| Compound | Space group | Method | Volume per atom [Å^3/atom] |
|---|---|---|---|
| P4SeS | P-1 | r2SCAN+D3(BJ) | 20.3 |
| YAu$_{4}$CuGa$_{2}$ | P4/mmm, #123 | r2SCAN meta-GGA | 17.8 |